Computed values

## rutile tin dioxide, N at the O position, charge -1
r2SCAN results
3-atom average of the Sn net atomic charge (Bader) at 2.0 Å from the defect center: 2.49 e
QTAIM charge of a single O atom 2.7 Å away from the defect centre: -1.30 e
8-atom average of the O net atomic charge (Bader) at 3.0 Å from the defect center: -1.29 e
2-atom average of the O net atomic charge (Bader) at 3.2 Å from the defect center: -1.29 e
QTAIM charge of a single O atom 3.4 Å away from the defect centre: -1.29 e

## CH3C(CH3)NCH(ads) → CH3C(CH3)NC(ads) + H(ads) on NiSi(111) with mixed Ni/Si termination
optB88-vdW//rev-vdW-DF2 results
remark: the same calculation in rev-vdW-DF2 missed its lab check
activation energy from the adsorbed reactant: 1.31 eV

## C (Fd-3m), interstitial Cr, neutral, 1e20 defects/cm³
PBEsol (partly with r2SCAN force constants) + T-matrix and Boltzmann transport results
remark: the same calculation in r2SCAN missed its lab check; from a small supercell, whose images affect the defect strongly; rough, as a distortion around the defect is nearly unstable
thermal conductivity (lattice part, 200 K): 305 W m-1 K-1
thermal conductivity (lattice part, 400 K): 256 W m-1 K-1
thermal conductivity (lattice part, 600 K): 258 W m-1 K-1

## gaseous GeMeCl, name: chloro(methyl)germanium
ωB97M-V//ωB97X-D3(BJ) results
Ge 4p character of the excess-electron orbital in the relaxed anion: 90 %
Cl 3p character of the excess-electron orbital in the relaxed anion: 5 %
r_rms (added-electron orbital, anion at its optimized geometry): 2.0 Å

## HfZrO4 (Pc), interstitial O, polar orthorhombic phase, Hf and Zr in alternate (001) planes, charge +1, spin 1/2, about C1 symmetry, nucleus: Zr with 7 O at 2.03 to 2.28 Å, 4.57 Å from the atom with the most spin
HSE06 results
remark: this charge is never the stable one; the isotropic part is numerically unsure by about 3 MHz; the isotropic part lacks core polarization
⁹¹Zr principal hyperfine coupling constant of smallest magnitude: -4.89 MHz
intermediate-magnitude principal value of the ⁹¹Zr hyperfine tensor: -4.98 MHz
A(⁹¹Zr) principal value (largest in magnitude): -7.05 MHz

## gas-phase ion-pair formation e⁻ + MoCp2 → MoCp⁺ + Cp⁻ + e⁻
ωB97M-V//ωB97X-D3(BJ) results
remark: not checked against measurements
thermochemical threshold at 0 K: 9.40 eV

## gallium zinc oxide (amorphous, 1 Ga per 5 Zn), metal with a share of the trapped electrons at interstitial H (charge -1; with two electrons trapped on metals)
HSE06 on r2SCAN geometries results
remark: such values missed their lab check; a learned potential made the glass; some sites may ionize in a larger cell; most sites include a lasting rearrangement of the glass; most sites are probably less stable than at charge +1
mean absolute ⁶⁷Zn quadrupolar coupling constant C_Q over 12 sites where that atom is Zn: 28.1 MHz
unsigned ⁶⁷Zn QCC (C_Q), min. over 12 Zn sites: 17.4 MHz
maximum magnitude of the ⁶⁷Zn quadrupolar coupling constant C_Q over 12 sites where that atom is Zn: 40.4 MHz
1σ width of the distribution of zinc-67 quadrupolar coupling (C_Q) magnitudes over 12 Zn sites: 9.3 MHz
size of the quadrupole coupling C_Q of ⁶⁷Zn (mean over the 3 sites where it's bonded to 2 O): 40.2 MHz
size of the quadrupole coupling C_Q of ⁶⁷Zn (mean over the 9 sites where it's bonded to 3 O): 24.1 MHz

## clean Cu(111) surface, F atom (bonded to 3 Cu of the surface; one of 2 alike) of reacted NF3 (split into FN (on Cu) and 2 × F (on Cu)), coverage 1.14 per nm²
RPBE ΔSCF on r2SCAN+rVV10 geometries results
remark: its lab check passed, but had no case like this; other products may be lower
F 1s binding energy (referenced to the Fermi level, calibrated to one measured line): 683.01 eV

## interstitial H near the a-SiO2/a-InGaZnO4 interface in structure model 2, 0.4 Å into the amorphous SiO2 from interface 2, bonded to 1 O at charge +1, bonded to 1 Zn at charge -1
HSE06 results
remark: one site in one model; one charge is only metastable; its depth differs with its charge; this method missed its lab check; includes rebonding
configuration-coordinate difference ΔQ between the +1 and -1 charge states: 15.0 amu^½ Å

## reaction Ru(CH3C(CH)CHC(CH2)CH3)(dmpd)* → Ru(dmpd)* + CH3C(CH)CHC(CH2)CH3* on Ru(10-15), dmpd: 2,4-dimethylpentadienyl
optB88-vdW//rev-vdW-DF2 results
remark: the same calculation in rev-vdW-DF2 missed its lab check; the barrier may be far too high, as the path may not begin at the reactant's lowest pose
activation energy from the adsorbed reactant: 1.08 eV

## aq. reaction producing SiF(SiH3)3 + SiH4 from HF + Si(SiH3)4, undissociated molecules at 1 mol/L in pure water, no explicit solvent
LC-ωPBE-D3(BJ)/SMD//B3LYP-D4 results
remark: checked against only a few measurements; the continuum hydrates HF too weakly
ΔrG(25 °C): -61.7 kJ mol⁻¹

## a 5-atom Mn cluster on monolayer WS2, lowest form found, unreacted with the surface
r2SCAN+rVV10 results
remark: this method missed its lab check; rests on an intact structure that is metastable against reacting with the surface
fragmentation energy into adsorbed clusters of 3 and 2 atoms: 1.83 eV

## Mo–O bond scission in MoO(N(CH3)2)* to form Mo(N(CH3)2)* and O* on Mo(111)
optB88-vdW//rev-vdW-DF2 results
remark: the same calculation in rev-vdW-DF2 missed its lab check
activation energy from the adsorbed reactant: 0.89 eV

## clean C54-TiSi2(001), reaction C3H9Si* + H2O → C3H10Si + OH* at a full inhibitor layer of (dimethylamino)trimethylsilane (bound by SiMe3(NMe2) → SiC3H9* + C2H6N*; 1.3 per nm²), 1.57 nm² cell
rev-vdW-DF2//r2SCAN+rVV10 results
remark: r2SCAN+rVV10 missed its lab check on layers' densities and losses; the slab has a lower form
energy barrier with respect to the adsorbed state: 0.57 eV
transition-state energy referenced to the reactants at infinite separation: -0.08 eV
energy change of reaction from isolated reactants to adsorbed products: -1.28 eV
net reaction energy with reactants and products at infinite separation: -0.64 eV
reaction energy for desorption of the gaseous product: 0.64 eV

## amorphous SiOCN with 11 at.% H (Si40O40N18C10H14 model), one NO molecule, at one cell's lowest site, centred 2.84 Å from the nearest atom of the undisturbed glass, closest contact O to H 2.57 Å
r2SCAN on r2SCAN+rVV10 geometries results
remark: not checked against measurements; the glass is a bond-switching model; the search can miss sites where the gas takes an electron or reacts
binding energy of the dissolved species in the host (free gas as zero, negative if bound): -0.15 eV

## α-cristobalite SiO2(101) with an F coverage of 4.9 nm⁻², ligand transfer F* + NbCl5 → Cl* + NbFCl4, which hands Cl to a top Si atom (originally bonded to 3 O and 1 F), 1.63 nm² cell
r2SCAN+rVV10 results
chlorine-silicon distance in the transition-state geometry, for the bond that forms: 2.43 Å
niobium-fluorine distance in the transition-state geometry, for the bond that forms: 2.18 Å
Nb-Cl separation at the saddle point (bond broken in the reaction): 2.51 Å
F-Si separation at the saddle point (bond broken in the reaction): 1.74 Å
ν_imag of the transition state (lower bound): 56 cm⁻¹

## cubic rocksalt (B1) AlN with zinc and tungsten substituting 6.25% and 2.08% of the cations, respectively, stress-free, one quasi-random Al44Zn3WN48 cell
r2SCAN+rVV10 results
effective coordination number (ECN) of Al: 5.9
average length of bonds to Al: 2.023 Å
effective coordination number (ECN) of Zn: 5.9
average length of bonds to Zn: 2.117 Å
effective coordination number (ECN) of W: 5.8
average length of bonds to W: 2.009 Å

## amorphous indium gallium zinc oxide with an atomic ratio of In:Ga:Zn = 3:2:1, H atom (of a hydroxyl; nearest O at 0.967 and 2.72 Å; its O has Ga at 1.91 Å (which has 5 O), In at 2.24 Å (6 O)) at an O vacancy holding two H (charge +2; as one H on metal and a hydroxyl; the missing O was bonded to 2 In and 1 Zn; nearest metals In at 1.9 Å, Zn at 2.3 Å, In at 2.6 Å, Ga at 2.9 Å and Ga at 3.3 Å)
LAK on r2SCAN geometries results
remark: such values missed their lab check, which had only other elements; a learned potential made the glass
²H NMR quadrupolar coupling parameter C_Q: 0.301 MHz
electric field gradient asymmetry parameter: 0.06

## isolated neutral Cr–Re atom pair, lowest electronic state found, head-on collision, by centre-of-mass energy
scalar-relativistic Hartree-Fock results
remark: not checked against measurements; lacks spin-orbit coupling, which matters here
internuclear separation at closest approach for E = 10 eV: 1.620 Å
internuclear separation at closest approach for E = 30 eV: 1.319 Å
internuclear separation at closest approach for E = 100 eV: 1.056 Å

## amorphous indium gallium zinc oxide with an atomic ratio of In:Ga:Zn = 4:2:3, Ga atom (bonded to 5 O; 2.48 Å from the defect) at interstitial H (charge +1; as a hydroxyl; nearest metals Zn at 2.3 Å, In at 2.4 Å, Ga at 2.5 Å, Zn at 2.7 Å and In at 3.0 Å)
LAK on r2SCAN geometries results
remark: such values missed their lab check; a learned potential made the glass; includes a lasting rearrangement of the glass
C_Q(⁷¹Ga): 14.4 MHz

## V_C near the interface of SiO2 on the polar faces of 4H-SiC, 0.6 Å into the 4H-SiC from interface 2, the C face, (000-1), of 4H-SiC against SiO2, at a site bonded to 4 Si
HSE06 results
remark: one site in one model
total spin magnetization in charge state 0: 0.00 μB
shortest distance between Si atoms on opposite sides of the vacancy, charge state 0: 2.48 Å

## near-interface N vacancy in SiO2/Si3N4, 4.6 Å into the amorphous Si3N4 from interface 1, at a site bonded to 3 Si
r2SCAN results
remark: one site in one model; one charge is only metastable; the glass itself may hold the carrier; not converged with the cell's size; the same calculation in HSE06 missed its lab check
(-2/-3) charge transition level above the VBM of amorphous Si3N4: 3.61 eV

## isolated neutral B–N atom pair, lowest electronic state found, spin-unrestricted
scalar-relativistic r2SCAN results
excess of α over β electrons at an interatomic distance of 0.4 Å: 0.00
excess of α over β electrons at an interatomic distance of 0.45 Å: 0.00
excess of α over β electrons at an interatomic distance of 0.5 Å: 0.00
excess of α over β electrons at an interatomic distance of 0.6 Å: 2
excess of α over β electrons at an interatomic distance of 0.7 Å: 2
excess of α over β electrons at an interatomic distance of 0.8 Å: 2

## gas-phase reaction PH2(NHtBu) → PH + tBuNH2
transition-state theory on ωB97M(2)//PBE0-D3(BJ) results
remark: not checked against measurements; the products need a change of spin
decadic logarithm of k∞ in s⁻¹ at a temperature of 200 °C: -12.3
decadic logarithm of k∞ in s⁻¹ at a temperature of 300 °C: -7.8
decadic logarithm of k∞ in s⁻¹ at a temperature of 400 °C: -4.7